AlH₂Cl/IrAl(110) with mixed Al/Ir termination by RPBE//rev-vdW-DF2 (remark: the same calculation in rev-vdW-DF2 missed its lab check on binding energies; a bond is so stretched that an adsorbate may be little more than its pieces) → G_ads (harmonic), 10 Pa, 200 °C -1.84 eV, G_ads (harmonic), 10 Pa, 300 °C -1.59 eV, G_ads (harmonic), 10 Pa, 400 °C -1.35 eV
the reaction SiH2Cl2* → SiH2Cl* + Cl* on Mo(110) by harmonic transition-state theory on r2SCAN+rVV10//rev-vdW-DF2 (remark: the same calculation in rev-vdW-DF2 missed its lab check on barriers; it probably has a faster way to split) → log10 of the rate constant of the forward reaction in s⁻¹ at 200 °C 12.6, log10 of the rate constant of the forward reaction in s⁻¹ at 300 °C 12.6, log10 of the rate constant of the forward reaction in s⁻¹ at 400 °C 12.6, log10 of the reverse reaction rate per site in s⁻¹ at unit coverages and 300 °C 3.2, log10 of the reactive sticking probability at 300 °C 0.0
PPt₅Tl (No. 123), r2SCAN structure by LAK + Boltzmann transport with a constant relaxation time (remark: the same calculation in r2SCAN missed its lab check on Hall coefficients for a constant mean free path; a component's sign depends on the scattering that is assumed) → ordinary Hall effect (OHE) coefficient in a weak a-axis magnetic field at 295 K (negative for electrons) 5.58 ×10⁻¹⁰ m³/C, weak-field ordinary Hall constant at 295 K for a c-axis field (positive if hole-like) 9.44 ×10⁻¹⁰ m³/C, direction-averaged initial slope dρ_H/dB of the ordinary Hall resistivity at 295 K (negative if electron-like) 6.87 ×10⁻¹⁰ m³/C
m-HfO₂, Mo_Hf center, charge +1, spin 1/2, about C1 symmetry, nucleus: Hf with 7 O at 2.04 to 2.28 Å, 3.4 Å from the atom with the most spin by HSE06 hybrid DFT → Voronoi atomic spin population ρ 0.004 electrons, d-orbital spin population in the atom's PAW sphere 0.003 electrons
Hf₀.₅Zr₀.₅O₂ (Pca2₁) doped with Si at 6.25% of the cation sublattice, (111) film at -2% biaxial strain, one quasi-random Hf15Zr15Si2O64 cell, uniform polarization reversal through the tetragonal structure by r2SCAN+rVV10 (remark: the tetragonal structure is distorted) → mean anion–cation relative displacement 0.425 angstrom, anion effective charge Z_eff averaged over its displacement -1.94 e
HfO₄Si (No. 141), nearest-neighbor v_O–Hᵢ pair, charge 0, spin 1/2, about Cs symmetry, nucleus: O with 1 Si at 1.62 Å and 2 Hf at 2.10 to 2.24 Å, 4.41 Å from the atom with the most spin, mean of 2 alike by DD-PBE0 on HSE06 geometries (remark: this charge is never the stable one) → isotropic ¹⁷O hyperfine constant A_iso -22.0 MHz, electron–nuclear dipolar coupling constant T for ¹⁷O (A∥ = A_iso + 2T) -2.53 MHz, ¹⁷O quadrupole coupling constant 2.62 MHz, Voronoi atomic spin population ρ 0.017 electrons
diamond cubic Si (No. 227), Nbᵢ center, in its lowest form at each charge by DD-r2SCAN → relaxation volume of the defect with charge 0 7.6 Å³, dE_f/dε for biaxial strain in the (001) plane, tension positive, q = 0 -59 meV/%, lowest slope of formation energy vs. tensile strain among defect orientations, uniaxial stress along [110], charge 0 -33 meV/%, rate of change of the formation energy with uniaxial-stress tensile strain along [110], q = 0, highest value over orientations -23 meV/%
free pair of neutral sodium and barium atoms, lowest electronic state found, relative to the separate atoms by scalar-relativistic MP2 (remark: not checked against measurements) → energy relative to the separated atoms at R = 0.5 Å 1157.4 eV, energy relative to the separated atoms at R = 0.6 Å 687.2 eV, energy relative to the separated atoms at R = 0.7 Å 422.7 eV, energy relative to the separated atoms at R = 0.8 Å 261.3 eV, energy relative to the separated atoms at R = 0.9 Å 166.1 eV, energy relative to the separated atoms at R = 1 Å 110.3 eV
transition state for formation of Ga(SiH₃)(CH₃)₂ and CH₄ from Ga(CH₃)₃ and SiH₄ by homogeneous vapor-phase silylation, singlet path by ωB97X-D3(BJ) → length of the Ga-C bond being cleaved 2.18 angstrom, Ga-C Mayer bond order (breaking bond) 0.60, length of the H-Si bond being cleaved 1.88 angstrom, H-Si Mayer bond order (breaking bond) 0.37, forming Ga–Si bond length 2.61 angstrom, Mayer bond order of the forming Ga-Si bond 0.45
hcp Co, Co-vacancy-assisted migration of Co-site Nb, path: the lowest for long-range travel by RPBE (remark: a rival form or path lies close; this method missed its lab check) → lowest principal value of the elastic dipole difference, saddle point minus orientation-averaged ground state (positive = expansive) -1.6 eV, ΔP_2 (ΔP_1 ≤ ΔP_2 ≤ ΔP_3), principal values of the saddle-point elastic dipole minus the orientation-averaged ground-state dipole, positive = expansive 4.9 eV, largest principal value of the saddle-point elastic dipole tensor relative to the orientationally averaged ground-state dipole tensor (positive for lattice expansion) 7.0 eV
reaction MoH2Cp2* + H* → MoH2(Cp)* + CpH* on Mo/N-terminated β-Mo2N(001) by harmonic transition-state theory on optB88-vdW//rev-vdW-DF2 (remark: the same calculation in rev-vdW-DF2 missed its lab check on barriers; the saddle is only one stage's, and another may be higher; DFT didn't follow the whole path) → log10(k_f/s⁻¹) at 200 °C, per site at unit coverages -2.8, log10(k_f/s⁻¹) at 300 °C, per site at unit coverages 0.0, log10(k_f/s⁻¹) at 400 °C, per site at unit coverages 2.0, log10 of the reverse reaction rate per site in s⁻¹ at unit coverages and 300 °C -3.1
gas-phase dissociation InMe(PH3)⁺ → InMe⁺ + PH3 by ωB97M-V//ωB97X-D3(BJ) (remark: not checked against measurements) → E_diss at 0 K 0.68 eV
gas-phase ion-pair formation e⁻ + PCl2(OSiMe3) → PCl(OSiMe3)⁺ + Cl⁻ + e⁻ by B2GP-PLYP-D3(BJ)//ωB97X-D3(BJ) (remark: not checked against measurements) → thermochemical threshold at 0 K 7.01 eV
surface reaction AlHF₂_ads → AlHF_ads + F_ads on NiAl(110), Al/Ni termination by harmonic transition-state theory on RPBE//rev-vdW-DF2 → log10 of the rate constant of the forward reaction in s⁻¹ at 200 °C 4.8, log10 of the rate constant of the forward reaction in s⁻¹ at 300 °C 6.3, log10 of the rate constant of the forward reaction in s⁻¹ at 400 °C 7.4, log10 of the reverse reaction rate per site in s⁻¹ at unit coverages and 300 °C 11.9, log10 of the reactive sticking probability at 300 °C -0.2
HF-mediated Si–N bond cleavage in the Si(NH₂)₃-NHSi(OH)₃ cluster model of SiN_x in water, 3 further explicit waters, etchant at 1 mol/L, associative path by PBE0-D3(BJ)/SMD//B3LYP-D4 (remark: this method missed its lab check) → G_rel of the reactant complex (RC) at 25 °C, with the infinitely separated reactants set to zero -17.2 kJ mol⁻¹, Gibbs free energy of the first transition state (Si-F bond formation) relative to the separated reactants at 25 °C 10.0 kJ mol⁻¹, G(first intermediate, adduct) − G(separated reactants) at 25 °C -47.4 kJ mol⁻¹, Gibbs free energy of the second transition state (H transfer) relative to the separated reactants at 25 °C -13.2 kJ mol⁻¹, Gibbs energy ΔG of the 2nd intermediate (addition complex) relative to the infinitely separated reactants at 25 °C -32.8 kJ mol⁻¹, ΔG(TS3, H transfer) vs. separated reactants at 25 °C -14.4 kJ mol⁻¹
WSi2 (I4/mmm), free-standing 0.95 nm diameter [110] nanowire, 24 atoms per repeat, as W8Si16, 300 K, current along the wire by PBEsol + non-self-consistent spin-orbit coupling on rescaled r2SCAN geometries (remark: not checked against measurements; partly reconstructed from the ideal cut) → ballistic conductance 2.48 G₀, Sharvin conductance per unit area 0.272 ×10¹⁵ S/m², ballistic conductance per unit area relative to bulk 2.06, ratio of electrical conductivity to that of the bulk for a common constant relaxation time 0.800